First-principles data

We ran scalar-relativistic LDA on a neutral Sc atom interacting with a neutral La atom in vacuum (lowest electronic state found, head-on collision, vs. center-of-mass energy) (remark: not checked against measurements) and found that its apsis of the collision at 1 eV is 1.866 angstrom, its apsis of the collision at 3 eV is 1.790 angstrom, its apsis of the collision at 10 eV is 1.624 angstrom, its apsis of the collision at 30 eV is 1.397 angstrom, its apsis of the collision at 100 eV is 1.113 angstrom and its apsis of the collision at 300 eV is 0.857 angstrom.
We ran scalar-relativistic ωB97M-V on a neutral Si atom interacting with a neutral Os atom in vacuum (lowest electronic state found, head-on collision, vs. center-of-mass energy) (remark: not checked against measurements) and found that its apsis of the collision at 1000 eV is 0.567 angstrom and its apsis of the collision at 3000 eV is 0.3977 angstrom.
We ran scalar-relativistic MP2 on a neutral Y atom interacting with a neutral La atom in vacuum (lowest electronic state found, head-on collision, vs. center-of-mass energy) (remark: not checked against measurements) and found that its apsis of the collision at 1000 eV is 0.706 angstrom and its apsis of the collision at 3000 eV is 0.504 angstrom.
When an isolated pair of neutral P atoms (lowest electronic state found, head-on collision, by centre-of-mass energy) is calculated with scalar-relativistic LDA (remark: not checked against measurements), the apsis of the collision at 1000 eV is 0.4156 angstrom and the apsis of the collision at 3000 eV is 0.2507 angstrom.
We ran scalar-relativistic r2SCAN on a neutral Ti atom interacting with a neutral Ni atom in vacuum (lowest electronic state found, head-on collision, vs. center-of-mass energy) (remark: not checked against measurements) and found that its apsis of the collision at 300 eV is 0.699 angstrom, its apsis of the collision at 1000 eV is 0.512 angstrom and its apsis of the collision at 3000 eV is 0.3492 angstrom.
We ran scalar-relativistic LDA on a neutral Rh atom interacting with a neutral Bi atom in vacuum (lowest electronic state found, head-on collision, vs. center-of-mass energy) (remark: not checked against measurements) and found that its apsis of the collision at 300 eV is 1.009 angstrom, its apsis of the collision at 1000 eV is 0.757 angstrom and its apsis of the collision at 3000 eV is 0.556 angstrom.
We ran scalar-relativistic LDA on a neutral Cl atom interacting with a neutral Ta atom in vacuum (lowest electronic state found, head-on collision, vs. center-of-mass energy) (remark: not checked against measurements; lacks spin-orbit coupling, which matters here) and found that its apsis of the collision at 1 eV is 1.659 angstrom, its apsis of the collision at 3 eV is 1.610 angstrom, its apsis of the collision at 10 eV is 1.489 angstrom, its apsis of the collision at 30 eV is 1.306 angstrom and its apsis of the collision at 100 eV is 1.052 angstrom.
We ran scalar-relativistic Hartree-Fock on a neutral Y atom interacting with a neutral Ba atom in vacuum (lowest electronic state found, head-on collision, vs. center-of-mass energy) (remark: not checked against measurements) and found that its apsis of the collision at 1000 eV is 0.710 angstrom and its apsis of the collision at 3000 eV is 0.504 angstrom.
We ran scalar-relativistic MP2 on a neutral Mn atom interacting with a neutral Os atom in vacuum (lowest electronic state found, head-on collision, vs. center-of-mass energy) (remark: not checked against measurements; lacks spin-orbit coupling, which matters here; less sure, as one determinant describes the pair poorly) and found that its apsis of the collision at 3 eV is 1.771 angstrom.
We ran scalar-relativistic ωB97M-V on a neutral Ge atom interacting with a neutral Y atom in vacuum (lowest electronic state found, head-on collision, vs. center-of-mass energy) (remark: not checked against measurements) and found that its apsis of the collision at 1 eV is 1.974 angstrom, its apsis of the collision at 3 eV is 1.854 angstrom, its apsis of the collision at 10 eV is 1.637 angstrom, its apsis of the collision at 30 eV is 1.388 angstrom, its apsis of the collision at 100 eV is 1.098 angstrom and its apsis of the collision at 300 eV is 0.840 angstrom.
We ran scalar-relativistic MP2 on an isolated pair of neutral Ca and Cr atoms (lowest electronic state found, head-on collision, by centre-of-mass energy) (remark: not checked against measurements) and found that its apsis of the collision at 1 eV is 2.285 angstrom, its apsis of the collision at 30 eV is 1.185 angstrom, its apsis of the collision at 100 eV is 0.917 angstrom, its apsis of the collision at 300 eV is 0.697 angstrom, its apsis of the collision at 1000 eV is 0.4893 angstrom and its apsis of the collision at 3000 eV is 0.3274 angstrom.
When a neutral Cu atom interacting with a neutral Zr atom in vacuum (lowest electronic state found, head-on collision, vs. center-of-mass energy) is calculated with scalar-relativistic MP2 (remark: not checked against measurements; less sure, as one determinant describes the pair poorly), the apsis of the collision at 1 eV is 1.835 angstrom, the apsis of the collision at 3 eV is 1.712 angstrom, the apsis of the collision at 10 eV is 1.504 angstrom, the apsis of the collision at 30 eV is 1.281 angstrom and the apsis of the collision at 100 eV is 1.029 angstrom.
We ran scalar-relativistic LDA on a neutral C atom interacting with a neutral Sr atom in vacuum (lowest electronic state found, head-on collision, vs. center-of-mass energy) (remark: not checked against measurements) and found that its apsis of the collision at 1 eV is 1.545 angstrom, its apsis of the collision at 3 eV is 1.439 angstrom, its apsis of the collision at 10 eV is 1.251 angstrom, its apsis of the collision at 30 eV is 1.049 angstrom, its apsis of the collision at 100 eV is 0.819 angstrom and its apsis of the collision at 300 eV is 0.599 angstrom.
When a neutral Cl atom interacting with a neutral Cr atom in vacuum (lowest electronic state found, head-on collision, vs. center-of-mass energy) is calculated with scalar-relativistic ωB97M-V (remark: not checked against measurements), the apsis of the collision at 1 eV is 1.633 angstrom, the apsis of the collision at 3 eV is 1.565 angstrom, the apsis of the collision at 10 eV is 1.409 angstrom, the apsis of the collision at 30 eV is 1.188 angstrom, the apsis of the collision at 100 eV is 0.914 angstrom and the apsis of the collision at 300 eV is 0.699 angstrom.
We ran scalar-relativistic ωB97M-V on an isolated pair of neutral In and Xe atoms (lowest electronic state found, head-on collision, by centre-of-mass energy) (remark: not checked against measurements) and found that its apsis of the collision at 1000 eV is 0.739 angstrom and its apsis of the collision at 3000 eV is 0.531 angstrom.
When a neutral H atom interacting with a neutral Nb atom in vacuum (lowest electronic state found, head-on collision, vs. center-of-mass energy) is calculated with scalar-relativistic ωB97M-V (remark: not checked against measurements), the apsis of the collision at 1 eV is 1.209 angstrom, the apsis of the collision at 3 eV is 1.122 angstrom, the apsis of the collision at 10 eV is 0.949 angstrom, the apsis of the collision at 30 eV is 0.742 angstrom, the apsis of the collision at 100 eV is 0.519 angstrom and the apsis of the collision at 300 eV is 0.3344 angstrom.